Calculated properties

clean TiN(100), reaction Mo(CO)6 → Mo(CO)5* + CO* at a full inhibitor layer of methanethiol (bound by MeSH → CH3S* + ½ H2; 6.2 per nm²), less one molecule per cell,, in-plane cell area 1.78 nm²
functional: rev-vdW-DF2//r2SCAN+rVV10
remark: not checked against measurements
transition-state energy (relative to the separated reactants): 1.35 eV
activation barrier (from the adsorbed state): 1.66 eV
shift of the transition-state energy by the inhibitor (inhibited less uninhibited surface, each at its best site): 1.92 eV
reaction energy (from the separated reactants to the adsorbed products): 0.51 eV

a-HfO2 (6.7 OH/nm²), reaction [C4H9S]* + ZnEt2 → Et* + [C4H9S]ZnEt (ZnEt2 = diethylzinc) at a full inhibitor layer of butanethiol (bound by BuSH + OH* → C4H9S* + H2O; 3.3 per nm²), less one molecule per cell,, in-plane cell area 1.19 nm²
functional: rev-vdW-DF2//r2SCAN+rVV10
remark: not checked against measurements; one patch of a glass that a learned potential made
transition-state energy (relative to the separated reactants): 0.40 eV
activation barrier (from the adsorbed state): 0.95 eV
reaction energy (from the separated reactants to the adsorbed products): 0.34 eV
reaction energy (from the separated reactants to the separated products): 1.76 eV

bare Mo(110), reaction [C6H5N]H* + Al(iBu)3 → [C6H5N]Al(iBu)2* + isobutane (Al(iBu)3 = triisobutylaluminium) at a full inhibitor layer of aniline (bound by aniline → C6H6N* + ½ H2; 2.6 per nm²), 1.54 nm² cell
functional: rev-vdW-DF2//r2SCAN+rVV10
remark: not checked against measurements
transition-state energy (relative to the separated reactants): 0.14 eV
activation barrier (from the adsorbed state): 1.14 eV
reaction energy (from the separated reactants to the adsorbed products): -1.61 eV
reaction energy (from the separated reactants to the separated products): -1.23 eV

Ru(0001) slab carrying a complete H adlayer in the fcc hollows, reaction MoOCl4 → MoOCl3* + Cl*, in-plane cell area 1.01 nm²
functional: RPBE//r2SCAN+rVV10
remark: r2SCAN+rVV10 missed its lab check on barriers; the saddle may be that of another motion
transition-state energy (relative to the separated reactants): 0.83 eV

W (110), bare, reaction Ru(tmm)(CO)3 → C7H5O3Ru* + H* (by C-H scission; Ru(tmm)(CO)3 = tricarbonyl(trimethylenemethane)ruthenium) at a full inhibitor layer of aniline (bound by aniline → C6H6N* + ½ H2; 2.7 per nm²), in-plane cell area 1.48 nm²
functional: rev-vdW-DF2//r2SCAN+rVV10
remark: not checked against measurements; an unconfirmed saddle
transition-state energy (relative to the separated reactants): 1.09 eV
activation barrier (from the adsorbed state): 1.70 eV
shift of the transition-state energy by the inhibitor (inhibited less uninhibited surface, each at its best site): 6.09 eV

a-SiO2 (4.1 OH/nm²), reaction [C6H5O3P]H* + MoO2Cl2 → [C6H5O3P]MoO2Cl* + HCl at a full inhibitor layer of phenylphosphonic acid (bound by PhPO3H2 + OH* → PC6H6O3* + H2O; 3.4 per nm²), in-plane cell area 1.45 nm²
functional: optB88-vdW//r2SCAN+rVV10
remark: not checked against measurements; one patch of a glass that a learned potential made; the slab has a lower form
transition-state energy (relative to the separated reactants): -0.06 eV
activation barrier (from the adsorbed state): 1.10 eV
reaction energy (from the separated reactants to the separated products): -0.43 eV

wurtzite-structure (B4) CoO(0001) with 5.7 bridging OH per nm², standing in for the native oxide of cobalt, reaction O-H* + Mo(cht)(CO)3 → O-Mo(CO)3(cht·H)* (Mo(cht)(CO)3 = tricarbonyl(cycloheptatriene)molybdenum), in-plane cell area 1.40 nm²
functional: HSE06-D3(BJ)//r2SCAN+rVV10
remark: r2SCAN+rVV10 missed its lab check on barriers
transition-state energy (relative to the separated reactants): 0.22 eV

Cu (111), bare, reaction Si(NCO)4 → Si(NCO)3* + NCO* at a full inhibitor layer of butanethiol (bound by BuSH → C4H9S* + ½ H2; 6.1 per nm²), less one molecule per cell,, in-plane cell area 1.48 nm²
functional: optB88-vdW//r2SCAN+rVV10
remark: not checked against measurements; a higher saddle may lie on the way; from a constrained structure, not a true saddle
transition-state energy (relative to the separated reactants): 2.11 eV
activation barrier (from the adsorbed state): 3.06 eV
shift of the transition-state energy by the inhibitor (inhibited less uninhibited surface, each at its best site): 1.64 eV

bare NiAl(110), reaction Hf(NMe2)4 → Hf(NMe2)3* + NMe2* (Hf(NMe2)4 = tetrakis(dimethylamido)hafnium) at a full inhibitor layer of butanethiol (bound by BuSH → C4H9S* + ½ H2; 6.5 per nm²), less one molecule per cell,, 0.92 nm² cell
functional: optB88-vdW//r2SCAN+rVV10
remark: not checked against measurements; a lower path may exist; a surface atom is drawn up, over an unknown barrier; an inhibitor lifts off the surface, over an unknown barrier; an unconfirmed saddle; includes a rearrangement of the surface; the inhibitors move aside, over an unknown barrier; the reference layer relaxed to a lower form
transition-state energy (relative to the separated reactants): 1.26 eV
activation barrier (from the adsorbed state): 2.38 eV
shift of the transition-state energy by the inhibitor (inhibited less uninhibited surface, each at its best site): 2.85 eV

bare Pt(111), reaction Ru(cymene)(chd) → Ru(chd)* + cymene* (Ru(cymene)(chd) = (1,3-cyclohexadiene)(p-cymene)ruthenium), 1.07 nm² cell
functional: rev-vdW-DF2//r2SCAN+rVV10
remark: r2SCAN+rVV10 missed its lab check on barriers; from a constrained structure, not a true saddle; its electronic state is in doubt
transition-state energy (relative to the separated reactants): -2.06 eV

amorphous Si3N4 with 4.3 NH2 and 4.3 NH per nm², carrying the product of N-H* + CoCp2 → N-Co(C5H5)* + CpH, reaction Co(C5H5)* + H2 → CoH(C5H5)* + H* (with that H on an atom that held the fragment), in-plane cell area 1.16 nm²
functional: HSE06-D3(BJ)//r2SCAN+rVV10
remark: not checked against measurements; its edge-sharing tetrahedra may be unusually reactive; one patch of a glass that a learned potential made; the precursor's own reaction is doubtful; the reference surface relaxed to a lower form; the slab has a lower form
transition-state energy (relative to the separated reactants): 0.35 eV
reaction energy (from the separated reactants to the adsorbed products, with the surface annealed): -0.73 eV

θ-TaN(0001) surface with NH at full coverage in place of the next N layer, reaction N-H* + MoO2Cl2 → N-MoOCl2(OH)*, in-plane cell area 0.89 nm²
functional: optB88-vdW//r2SCAN+rVV10
remark: r2SCAN+rVV10 missed its lab check on barriers; its electronic state is in doubt
transition-state energy (relative to the separated reactants): 0.23 eV